{"formula": "La2Zn2In", "sg": "Cmmm", "xc": "r2SCAN", "n(La 5d) per atom summed over filled states": 2.5, "band center ε_5d − EF of occupied La states [eV]": -1.67, "n(La 4f) per atom summed over filled states": 0.1, "band center ε_4f − EF of occupied La states [eV]": -1.04, "n(Zn 3d) per atom summed over filled states": 9.9, "band center ε_3d − EF of occupied Zn states [eV]": -7.29}
{"formula": "In2HgCu2S5", "sg": "Cm", "xc": "r2SCAN", "n(In 5p) per atom summed over filled states": 1.5, "n(S 3p) per atom summed over filled states": 4.8, "band center ε_3p − EF of occupied S states [eV]": -4.08}
{"formula": "Sr4Al5Ge6", "sg": "Cmc21", "xc": "r2SCAN", "n(Al 3p) per atom summed over filled states": 2.0, "band center ε_3p − EF of occupied Al states [eV]": -4.44, "n(Ge 4s) per atom summed over filled states": 1.4, "band center ε_4s − EF of occupied Ge states [eV]": -8.61, "n(Ge 4p) per atom summed over filled states": 3.4, "band center ε_4p − EF of occupied Ge states [eV]": -2.74}
{"formula": "PdRb4Si2O7", "sg": "P-1", "xc": "r2SCAN", "n(O 2p) per atom summed over filled states": 5.2, "occupied O 2p band centre relative to the VBM [eV]": -2.94}
{"formula": "Sc6BiS3", "sg": "P21/m", "xc": "r2SCAN", "n(Bi 6s) per atom summed over filled states": 1.7, "band center ε_6s − EF of occupied Bi states [eV]": -11.44, "n(Bi 6p) per atom summed over filled states": 3.9, "band center ε_6p − EF of occupied Bi states [eV]": -3.08, "n(Sc 3d) per atom summed over filled states": 2.0, "band center ε_3d − EF of occupied Sc states [eV]": -2.16}
{"formula": "SnRh2Y2", "sg": "C2/c", "xc": "r2SCAN", "n(Sn 5p) per atom summed over filled states": 2.9, "band center ε_5p − EF of occupied Sn states [eV]": -3.15}
{"formula": "SrBa3Cl4F4", "sg": "P4mm", "xc": "r2SCAN", "n(Ba 5p) per atom summed over filled states": 6.0, "occupied Ba 5p band centre relative to the VBM [eV]": -9.69, "n(Cl 3p) per atom summed over filled states": 5.8, "occupied Cl 3p band centre relative to the VBM [eV]": -0.70, "n(F 2p) per atom summed over filled states": 5.8, "occupied F 2p band centre relative to the VBM [eV]": -2.23}
{"formula": "Ba3Ge2N2", "sg": "P21/m", "xc": "r2SCAN+rVV10", "n(N 2p) per atom summed over filled states": 4.4, "band center ε_2p − EF of occupied N states [eV]": -2.33}
{"formula": "Rh2UGe2", "sg": "I4/mmm", "xc": "r2SCAN", "n(U 6d) per atom summed over filled states": 2.5, "band center ε_6d − EF of occupied U states [eV]": -3.26, "n(U 5f) per atom summed over filled states": 2.9, "band center ε_5f − EF of occupied U states [eV]": -0.86, "n(Rh 4d) per atom summed over filled states": 8.3, "band center ε_4d − EF of occupied Rh states [eV]": -3.26}
{"formula": "CoSc2B6", "sg": "Pbam", "xc": "r2SCAN", "n(Sc 3d) per atom summed over filled states": 1.8, "band center ε_3d − EF of occupied Sc states [eV]": -3.45, "n(Co 3d) per atom summed over filled states": 7.7, "band center ε_3d − EF of occupied Co states [eV]": -2.67, "n(B 2p) per atom summed over filled states": 2.6, "band center ε_2p − EF of occupied B states [eV]": -4.64}
{"formula": "chalcopyrite InCuSe2", "xc": "r2SCAN", "n(Cu 3d) per atom summed over filled states": 9.8, "band center ε_3d − EF of occupied Cu states [eV]": -1.83, "n(In 5s) per atom summed over filled states": 1.1, "band center ε_5s − EF of occupied In states [eV]": -6.63, "n(In 5p) per atom summed over filled states": 1.5, "n(Se 4p) per atom summed over filled states": 4.7}
{"formula": "C12H38CuO14S8", "sg": "P-1", "xc": "r2SCAN+rVV10", "n(Cu 3d) per atom summed over filled states": 9.2, "occupied Cu 3d band centre relative to the VBM [eV]": -2.10, "n(H 1s) per atom summed over filled states": 0.6, "occupied H 1s band centre relative to the VBM [eV]": -6.13, "n(C 2p) per atom summed over filled states": 3.4, "occupied C 2p band centre relative to the VBM [eV]": -5.83}
{"formula": "Cs2PbCl4", "sg": "I4/mmm", "xc": "r2SCAN+rVV10", "n(Cs 5p) per atom summed over filled states": 6.0, "occupied Cs 5p band centre relative to the VBM [eV]": -7.75, "n(Pb 6s) per atom summed over filled states": 1.9, "occupied Pb 6s band centre relative to the VBM [eV]": -6.45, "n(Pb 6p) per atom summed over filled states": 1.3, "n(Cl 3p) per atom summed over filled states": 5.6}
{"formula": "AgPd3Ca3", "sg": "Cmcm", "xc": "r2SCAN", "n(Pd 4d) per atom summed over filled states": 9.7, "band center ε_4d − EF of occupied Pd states [eV]": -2.75, "n(Ag 4d) per atom summed over filled states": 9.9, "band center ε_4d − EF of occupied Ag states [eV]": -4.83}
{"formula": "Na3LiP2O7", "sg": "C2221", "xc": "r2SCAN", "n(P 3p) per atom summed over filled states": 1.1, "occupied P 3p band centre relative to the VBM [eV]": -4.72, "n(O 2p) per atom summed over filled states": 5.1, "occupied O 2p band centre relative to the VBM [eV]": -2.37}
{"formula": "Mo2Pd6Pt", "sg": "C2/m", "xc": "r2SCAN", "n(Mo 4d) per atom summed over filled states": 5.1, "band center ε_4d − EF of occupied Mo states [eV]": -2.90, "n(Pd 4d) per atom summed over filled states": 9.2, "band center ε_4d − EF of occupied Pd states [eV]": -3.26, "n(Pt 5d) per atom summed over filled states": 8.9, "band center ε_5d − EF of occupied Pt states [eV]": -3.65}